Crystal; Space group; System; Method; Result; measured
ZnCa2As2; Pm; -; r2SCAN+rVV10; calculated energy band gap 0.29 eV; -
PbSb2; P4/nmm; -; r2SCAN+rVV10; calculated energy band gap 0.00 eV; -
Ru2BaO8; C2/m; -; DFT-r2SCAN; volume 16.4 Å³/atom; -
Ir2MgSc2Sb2; P-4m2; gap: HSE06; r2SCAN with the gap of HSE06, with independent particles; "film thickness required to reach an optical density of 3 at 193 nm 38 nm; index of refraction of the film at 193 nm 1.97; extinction coefficient k of the film at 193 nm 2.74"; -
InCa3O; Pm-3m; -; DFT-r2SCAN; enthalpy of formation -1.58 eV atom⁻¹; -
GdCuO2; R-3m; -; r2SCAN+U; bulk modulus 121 GPa; -
CrB2(10-11) surface; P63/mmc; -; DFT-r2SCAN; surface energy σ 2.99 J m-2; -
La4Sb3; I4/mmm; -; anisotropic Eliashberg theory in r2SCAN; superconducting transition temperature from anisotropic Eliashberg theory with the r2SCAN functional 7.2 K; La4Sb3 (anti-Th3P4 type, I-43d): superconducting temperature 0.25 K
Ga6InN7; I-4m2; -; DFT-HSE06; "calculated smallest valence-to-conduction band separation at the same k-point 2.33 eV; density ρ 6.29 g/cm³; energy relative to competing phases 44 meV/atom"; -
GaKSb4; Pnma; temperature: 600, bands: hse06, carriers: holes, doping: 19; r2SCAN's bands fitted to HSE06's (with spin-orbit coupling); energy gap E_g of the band structure used, at the HSE06+SOC level 0.71 eV; -
Be4GeTe5; P63mc; -; r2SCAN+rVV10; calculated energy band gap 1.30 eV; -
Hf3MgB8(112) surface; Pmmm; -; DFT-r2SCAN; work function φ 4.13 eV; -
BaSnGeAs2; P42mc; -; DFT-HSE06; net spin moment 0.00 μ_B/atom; -
Ag4TlS3; P4/mmm; -; DFT-r2SCAN; volume 21.8 Å³/atom; -
BiIn2PtBa2As2(01-13) surface; P3m1; -; r2SCAN+rVV10; surface energy σ 0.69 J m-2; -
TiScN2; R-3m; -; DFT-r2SCAN; "√⟨v_F²⟩ 6.23 10⁵ m/s; plasma frequency along the a axis 5.74 eV; ω_p,b 5.74 eV; c-axis plasma frequency 5.59 eV"; -